Simulation summary

r2SCAN on r2SCAN+rVV10 geometries predicts that an O atom (bonded to C, and to La of the surface; accepting an H bond from O) of intact adsorbed hexafluoroacetylacetone (enol) on La₂O₃(0001) (hexagonal phase, clean surface) (surface coverage 0.83 nm⁻²) (remark: a little less sure, as it converged slowly) has a Bader atomic charge q(O) in the core-hole final state, hole charge counted of -0.73 e and a screening electrons gained by the adsorbate with the core hole (Bader count, which overstates charge transfer) of 0.21.
DFT (r2SCAN) predicts that strontium substituting for hafnium neighboring niobium substituting for hafnium in baddeleyite-type HfO₂ (charge -1, atom: O with 1 Nb at 1.87 Å, 1 Hf at 2.11 Å and 1 Sr at 2.47 Å, 1.9 Å from the defect) has an O Bader charge q (ground state) of -1.18 e and a Bader charge difference Δq of O (defective minus pristine crystal) of 0.11 e.
r2SCAN on r2SCAN+rVV10 geometries gives an O atom (in C10H10O3Sc; bonded to C and O; accepting an H bond from O; one of 2 alike) of the adsorbed product of the step O-Sc(C5H5)2* + O3 → O-Sc(C5H5)(C5H5O3)* (earlier: ScCp3 binds at O-H and loses Cp as CpH) on low-cristobalite SiO₂ (101) facet terminated by single silanols at 4.9/nm² (surface coverage 0.61 nm⁻²) (remark: the product may have lower forms; less sure, as electrons probably drifted into a level that the hole pulls down) a Bader atomic charge q(O) in the core-hole final state, hole charge counted of -0.33 e and a screening electrons gained by the adsorbate with the core hole (Bader count, which overstates charge transfer) of 0.11.
r2SCAN on r2SCAN+rVV10 geometries gives a surface O atom (bonded to H and 2 Ti; level with the adsorbate-free surface's top heavy atom) beside reacted acetic acid (split into C2H3O2 (on Ti) and H (on O)) on bare rutile TiO2(110) (coverage 0.87 per nm²) (remark: other products may be lower) a ground-state q_Bader(O) of -1.26 e and a Bader atomic charge q(O) in the core-hole final state, hole charge counted of -0.79 e.
DFT (r2SCAN) predicts that O trapped at a vacancy of Nb in NbN (P-6m2) (O next to 2 Nb and 4 N) has a net Bader charge of oxygen of -1.03 e and a Bader atomic volume of oxygen of 9.6 Å³.
r2SCAN on r2SCAN+rVV10 geometries gives an O atom (in OH; bonded to H, and to Ga of the surface; accepting an H bond from O) of reacted H2O2 (split into OH (on As) and OH (on Ga)) on clean In₀.₅Ga₀.₅As(110) (surface coverage 0.69 nm⁻²) (remark: the alloy is an ordered stand-in; other products may be lower) a ground-state q_Bader(O) of -1.29 e, a Bader atomic charge q(O) in the core-hole final state, hole charge counted of -0.83 e and a screening electrons gained by the adsorbate with the core hole (Bader count, which overstates charge transfer) of 0.32.
DFT (r2SCAN) gives Si on Hf's site next to interstitial H in HfSiO4 (I41/amd) (charge +1, atom: O with 1 H at 1.00 Å, 1 Si at 1.66 Å and 1 Hf at 2.38 Å, 1.0 Å from the defect) an O Bader charge q (ground state) of -1.50 e and a Bader charge difference Δq of O (defective minus pristine crystal) of -0.02 e.
r2SCAN on r2SCAN+rVV10 geometries predicts that an O atom (bonded to C and Ti) of intact adsorbed Ti(OMe)4 on bare Rh(111) slab (surface coverage 1.01 nm⁻²) has a ground-state q_Bader(O) of -1.14 e, a Bader atomic charge q(O) in the core-hole final state, hole charge counted of -0.69 e and a screening electrons gained by the adsorbate with the core hole (Bader count, which overstates charge transfer) of 0.65.
r2SCAN on r2SCAN+rVV10 geometries gives an O atom (in a molecule with no bond to the surface; bonded to C and Hf) of intact adsorbed Hf(MeCp)2Me(OMe) on (0001)-oriented β-Si₃N₄ with surface concentrations of 6.0 × 10¹⁴ NH₂/cm² and 6.0 × 10¹⁴ NH/cm² (surface coverage 0.67 nm⁻²) a ground-state q_Bader(O) of -1.22 e, a Bader atomic charge q(O) in the core-hole final state, hole charge counted of -0.71 e and a screening electrons gained by the adsorbate with the core hole (Bader count, which overstates charge transfer) of 0.05.
DFT (r2SCAN) predicts that Ca on Y's site in cubic Y2O3 (Ia-3) (charge -1, on the Y site with 6 O at 2.28 Å) has a mean Bader charge per atom for 6 O atoms lying 2.4 Å from the defect center of -1.46 e, a mean Bader charge per atom for 6 Y atoms lying 3.5 Å from the defect center of 2.19 e and a mean Bader charge per atom for 3 Y atoms lying 4.0 Å from the defect center of 2.19 e.
DFT (r2SCAN) gives an additional O atom in a-Cu₅₀Ta₅₀ (in one cell, at the highest saddle of the easiest endless path, with nearby atoms Ta 2.00, Ta 2.01, Ta 2.04, Ta 2.13 Å away) (remark: a learned potential made the glass) a QTAIM charge on O of -1.33 e, an approximate partial molar volume of oxygen (per atom) of 7.5 Å³ and a largest displacement of any host atom (here Ta) of 0.50 Å.
r2SCAN on r2SCAN+rVV10 geometries gives an O atom (bonded to C, and to Zr of the surface; O-C 1.16 Å, O-surface Zr 2.49 Å; one of 2 alike) of intact adsorbed dicobalt hexacarbonyl tert-butylacetylene on ZrO₂(-111) (monoclinic, clean surface) (surface coverage 0.75 nm⁻²) (remark: at best metastable, as a reacted form is lower) a ground-state q_Bader(O) of -1.23 e and a range (max − min) of O 1s shifts over like atoms in the initial-state approximation of 0.13 eV.
r2SCAN on r2SCAN+rVV10 geometries gives a surface O atom (bonded to H and Ga, and to Ti of the adsorbate; 0.3 Å below the adsorbate-free surface's top heavy atom) beside the adsorbed product of the step O-H* + Ti(NMe2)4 → O-Ti(NMe2)3* + HNMe2 on hydroxylated (010) surface of β-Ga₂O₃ with OH densities of 5.8 nm⁻² (terminal) and 5.8 nm⁻² (bridging) (surface coverage 0.73 nm⁻²) (remark: the product may have lower forms) a ground-state q_Bader(O) of -1.26 e and a Bader atomic charge q(O) in the core-hole final state, hole charge counted of -0.82 e.
r2SCAN on r2SCAN+rVV10 geometries predicts that a surface O atom (bonded to H and Zn, and to Cl of the adsorbate; donating an H bond to O; 0.5 Å above the adsorbate-free surface's top heavy atom) beside intact adsorbed ClF3 on hydroxylated wurtzite ZnO(0001) (5.6 bridging OH/nm²) (surface coverage 0.92 nm⁻²) (remark: the slab has an unscreened polarization field; partly dissociated, with a bond stretched by over 18%; at best metastable, as a reacted form is lower; a bond of the surface opens) has a ground-state q_Bader(O) of -1.00 e and a Bader atomic charge q(O) in the core-hole final state, hole charge counted of -0.68 e.
DFT (r2SCAN) gives lanthanum substituting for aluminum neighboring carbon substituting for aluminum in α-Al₂O₃ (R-3c) (net charge -1 e) a Bader atomic charge at a single O site (distance to defect centre: 4.3 Å) of -1.66 e.
DFT (r2SCAN) gives an O atom (bonded to 1 Si at 1.63 Å, 1 Hf at 2.04 Å and 1 Ti at 2.07 Å; bonded to the added Si; 2.0 Å into the monoclinic HfO2(001) from the electrode's outer plane) at Si on Hf's site (2.9 Å into the monoclinic HfO2(001) from the electrode's outer plane) in a stack of monoclinic HfO2(001) between Ti3AlC(001) electrodes (remark: one small model of the interface; the stack's own moments are left out) a q_Bader(O) in the ground state of -1.57 e and a number of screening electrons drawn onto the core-hole atom in states within roughly 1 eV of the Fermi energy of -0.01.